Computed values

The band of the Si-C stretch of CH3 bonded to Si (one mode per cell) at the reacting site after the step O-H* + HfCl4 → O-HfCl3* + HCl on (101) face of α-cristobalite SiO₂ bearing 2.4 –OSi(CH3)3 and 2.4 –OH groups per square nanometer (in-plane cell area of 1.6 nm²) was studied in rev-vdW-DF2 (remark: not checked against measurements; one of several forms of this termination; the product may have lower forms; less sure, as it couples to atoms that were held), where its per-cell infrared absorption intensity for light polarized normal to the surface equals 0.0 km/mol.